r²SCAN gives a self-supporting film (orientation (0001), thickness 2.4 nm) of TaSi2 (No. 180) (11 atomic layers) a density of states at the Fermi level of 0.497 states/(eV atom). B2GP-PLYP-D3(BJ)//ωB97X-D3(BJ) predicts that the gas-phase dissociative electron attachment e⁻ + Ru(NH2)(hfac)(CO)2 → Ru(NH2)(CO)2⁻ + hfac (hfac: hexafluoroacetylacetonato) (remark: not checked against measurements) has a thermodynamic threshold (T = 0 K) of 1.39 eV. PBEsol on r2SCAN+rVV10 geometries gives Gd-substituted SrZrO3 perovskite (2 Gd replacing Sr, 1 Sr vacancy, 8-f.u. cell) (lowest arrangement found, stress-free, space group Pm, pseudocubic axes a ≤ b ≤ c) (remark: not checked against measurements) an avg. Zr Born effective charge (BEC, aa component) of 5.66 e, an average Born effective charge of Zr along the b axis of 5.83 e, a mean Zr Born charge Z* parallel to the c axis of 5.92 e, an avg. O Born effective charge (BEC, aa component) of -2.72 e, an average Born effective charge of O along the b axis of -2.76 e and a mean O Born charge Z* parallel to the c axis of -2.82 e. HSE06 ΔSCF on r2SCAN+rVV10 geometries gives a surface O atom (bonded to 2 H and Al; donating an H bond to O; 0.3 Å below the adsorbate-free surface's top heavy atom) beside reacted SiMe3Cl (split into C3H9Si (on O) and Cl (on Al)) on α-Al2O3 with a hydroxylated (0001) facet carrying terminal OH at 5.1 nm⁻² and bridged OH at 5.1 nm⁻² (coverage 0.73 per nm²) (remark: its lab check passed, but had no case like this; other products may be lower) a BE(O 1s) relative to E_vac of the surface prior to adsorption (single-line experimental calibration) of 539.48 eV and a ΔE_B(O 1s) relative to the substrate line of 2.99 eV. r2SCAN on r2SCAN+rVV10 geometries predicts that a surface Ge atom (bonded to 3 Ge, and to Cl of the adsorbate; 0.5 Å below the adsorbate-free surface's top heavy atom) beside reacted Si2Cl6 (split into Cl5Si2 (on Ge) and Cl (on Ge)) on bare Ge(100) slab with p(2×2) dimer buckling (coverage 0.78 per nm²) (remark: other products may be lower) has an initial-state Bader charge of Ge (no core hole) of 0.45 e and a Ge Bader charge (core-hole state, incl. hole charge) of 0.19 e. HISS + transition-state theory with a kT/h prefactor gives a vacant O site near the amorphous SiO2/monolayer MoS2 interface (8.0 Å into the amorphous SiO2 from interface 1, total charge +1, reaction: Si-H-Si → Si-Si + H on a nearby anion) (remark: one path at one site in one model; may include a change elsewhere in the stack; the products have a lower arrangement; not checked against measurements) a log10 k_r (s⁻¹, ZPE-corrected, T = 125 °C) of -8.9 and a log10 k_r (s⁻¹, ZPE-corrected, T = 400 °C) of 0.2. r²SCAN predicts that an O atom (bonded to 2 In and 1 Ga; 3.56 Å from the defect) at an O vacancy with one H 2.9 Å away (charge -1; as H on metal; the missing O was bonded to 1 In and 2 Ga; the metals nearest to the vacant site are Ga at 1.4 Å, Ga at 1.6 Å, In at 2.2 Å, Ga at 2.8 Å and Ga at 3.5 Å) in amorphous In-Ga-Zn-O (In:Ga:Zn = 2:3:1) (remark: not checked against measurements; a learned potential made the glass; metals trap two of the electrons, and in HSE06 such forms are almost never as stable as charge +1; without the cell's charged background, about 0.2 eV higher per unit of positive charge; with the core hole its sign may differ) has an initial-state O 1s core-level binding energy shift relative to the O average in the defect-free film of 0.27 eV and an O 1s binding energy shift in the initial-state approximation, relative to the same atom without the defect of 0.02 eV. r²SCAN gives Hf0.5Zr0.5O2 in the tetragonal P42/nmc phase with 1.56% anion-site C substitution and compensating vacancies on 1.56% of the O sites (stress-free, one quasi-random Hf16Zr16CO62 cell) (remark: not checked against measurements) a smallest of the three pseudocubic lattice parameters of 5.093 Å, a median of the three pseudocubic lattice parameters of 5.093 Å and a longest edge of the pseudocubic cell of 5.193 Å. r²SCAN predicts that the 11 O atoms (those within 4 Å of the defect) at an O vacancy (charge +2; the missing O was bonded to 4 In and 1 Zn; nearest metals In at 2.3 Å, In at 2.3 Å, Zn at 2.4 Å, In at 2.4 Å and In at 2.5 Å) in amorphous In-Zn oxide (In:Zn = 2:1) (remark: not checked against measurements; a learned potential made the glass; without the cell's charged background, about 0.2 eV higher per unit of positive charge) has an initial-state ⟨E_B(defect) − E_B(no defect)⟩ for the O 1s level of the same atoms of 0.34 eV. LDA predicts that wurtzite AlN:Mg,Zr (25 cation% Mg, 25 cation% Zr, substituted only in every second basal plane) (stress-free, Al24Mg12Zr12N48 cell) (remark: the same calculation in r2SCAN+rVV10 missed its lab check) has a kt2 (electromechanical coupling) of 20.9 %. rev-vdW-DF2 gives an ordered monolayer of the carboxylic acid C19H38O2 (R-COOH → RCOO* + H*, R = octadecyl, H* on a surface anion) on bare tetragonal SrTiO3(001), TiO2-ended (4.95 molecules per nm², 3 per cell) (remark: not checked against measurements) an energy of reaction per attached molecule starting from the unfunctionalised substrate and the gas (negative if downhill) of -3.20 eV and a SAM formation energy per area vs the unfunctionalized surface and gas-phase precursor (favorable when negative) of -15.9 eV/nm². r2SCAN on r2SCAN+rVV10 geometries predicts that a Cl atom (bonded to Si) of intact adsorbed Si2Cl6 on clean (100) facet of the cubic polymorph of TaN (distorted structure) (coverage 0.65 per nm²) (remark: the thin slab distorts; the surface is metastable, as it has a lower form; partly dissociated, with a bond stretched by over 18%; a charge-transfer final state, so the main line may lie higher) has a Cl Bader charge (core-hole state, incl. hole charge) of -0.07 e and an increase in the adsorbate's Bader electron population with the core hole (an overestimate of the charge transfer) of 0.69. PBE0-D3(BJ) on r2SCAN+rVV10 geometries gives one triplet O2 molecule in vitreous MgAl2O4 (at one cell's bottleneck, centred 1.05 Å from the nearest atom of the undisturbed glass, closest contact O to Al 2.02 Å) (remark: not checked against measurements; a learned potential made the glass; bonds of the glass change; the search can miss sites where the gas takes an electron or reacts; for the intact gas, which may also react with the glass; what the saddle joins is unconfirmed; the gas is partly an ion, which semilocal DFT favours; some of the gas's spin passes to the glass; another electronic state may be lower; a lower path may be missing; the top is approximate, as no saddle converged) a percolation barrier for permeation through the glass, measured from the free gas of 4.21 eV and an energy barrier for diffusion along the easiest path through the glass (highest point minus lowest-energy site) of 2.59 eV. HSE06 on r2SCAN geometries gives a Ga atom (bonded to 4 O; 3.78 Å from the defect) at an O vacancy with one H 2.9 Å away (charge -1; as H on metal; the missing O was bonded to 1 Ga and 2 Zn; the metals nearest to the vacant site are Ga at 1.5 Å, Zn at 1.7 Å, Zn at 1.8 Å, Zn at 2.7 Å and Ga at 3.3 Å) in amorphous In-Ga-Zn oxide (In:Ga:Zn = 1:3:6) (remark: such values missed their lab check; a learned potential made the glass; metals trap two of the electrons, and in HSE06 such forms are almost never as stable as charge +1) a C_Q(⁷¹Ga) of -8.1 MHz. DD-PBE0 on HSE06 geometries gives Ni on Si's site in zinc-blende SiGe (F-43m) (an ordered alloy, charge -2, spin 1, about C3v symmetry, nucleus: Ge with 1 Ni at 2.33 Å and 3 Si at 2.39 to 2.41 Å, 2.33 Å from the atom with the most spin, mean of 3 alike) an atomic spin population (Voronoi partitioning) of 0.118 electrons. HSE06 on r2SCAN+rVV10 geometries gives Sr-Ti codoped zincblende GaN with 25% and 25% of the cations replaced, respectively (stress-free, one quasi-random Ga24Sr12Ti12N48 cell) (remark: this method missed its lab check) a calculated VBM–CBM gap (counting any defect levels) of 1.73 eV. r2SCAN on HSE06 geometries gives a pair made of Mg on the Hf site and Sc on the Hf site in monoclinic HfO2 (No. 14) (charge 0, spin 1/2, about C1 symmetry, nucleus: Hf with 7 O at 2.05 to 2.31 Å, 3.12 Å from the atom with the most spin) (remark: the isotropic part lacks core polarization) a ¹⁷⁷Hf isotropic hyperfine parameter a_iso of -8.56 MHz and an axial part (A∥ − A_iso)/2 of the ¹⁷⁷Hf hyperfine tensor of 0.21 MHz. r2SCAN+rVV10 predicts that a single Co adatom on Cu(111) with Ga in a quarter of its top layer (remark: the added element's arrangement is assumed) has a closest Cu separation at the energetically most favourable adsorption site of 2.37 Å, a Δz from the clean surface's topmost atom, at the most stable binding site of 1.66 Å, a Bader charge at the lowest-energy site of 0.23 e and an abs(μ_spin) on the adatom (Hirshfeld, lowest site) of 2.12 μ_B. r²SCAN predicts that Cl bound to the Al vacancy in AlTiN2 (No. 141) (remark: not checked against measurements; the small cell strains the interstitial, raising its energy; the lone vacancy reconstructs, with one Ti atom moved from its own site to a site of Al) has a log10 of the vacancy concentration per host atom required to trap 50% of the Cl at 100 °C of -21.4, a log10 of the vacancy concentration per host atom required to trap 50% of the Cl at 400 °C of -11.7 and a log10 of the vacancy concentration per host atom required to trap 50% of the Cl at 800 °C of -7.2. PW6B95-D3(BJ)//ωB97X-D3(BJ) gives the reactant complex of the gas-phase addition MoO2Br2 + SiH3N(CH3)2 → MoO(N(CH3)2)(SiH3O)Br2 (singlet) (remark: not checked against measurements) an enthalpy relative to the separated reactants at 298 K of -54.8 kJ mol⁻¹. r2SCAN+rVV10//rev-vdW-DF2 gives the reaction Cu(Me-amd)* → Cu(CH3NC(CH3)NCH2)* + H* on Al-terminated θ-CuAl2(001) precovered with 15.7 Al per nm² (1.46 nm² cell, Me-amd: N,N'-dimethylacetamidinate) (remark: the same calculation in rev-vdW-DF2 missed its lab check on clean surfaces' barriers; the surface itself rearranges; no saddle was found on the path) an apparent activation energy along the proposed path, relative to the reactant in the gas phase of -3.90 eV. r²SCAN predicts that tetragonal (P42/nmc) Hf0.25Zr0.75O2 with Ca on 6.25% of the cation sites and compensating vacancies on 3.12% of the O sites (stress-free, one quasi-random Zr23Hf7Ca2O62 cell) (remark: not checked against measurements; the tetragonal cell is distorted, and is tetragonal only on average) has a smallest of the three pseudocubic lattice parameters of 5.122 Å, a median of the three pseudocubic lattice parameters of 5.125 Å and a longest edge of the pseudocubic cell of 5.177 Å. r2SCAN ΔSCF on r2SCAN+rVV10 geometries gives a C atom (bonded to H, 2 C and Ru; one of 3 alike) of intact adsorbed (benzene)(1,3-cyclohexadiene)ruthenium on bare Mo(110) slab (coverage 0.89 per nm²) (remark: its lab check passed, but had no case like this; partly dissociated, with a bond stretched by over 18%; a charge-transfer final state, so the main line may lie higher) a C 1s BE (vs. E_F, one-point calibration to experiment) of 284.35 eV. rev-vdW-DF2 gives cyclo[C(O)CCHCHCHCH]* + O* → cyclo[C(O)CCCHCHCH]* + OH* on Ir(100) (remark: not checked against measurements) an energy change of the surface reaction, each species adsorbed on its own of -0.09 eV.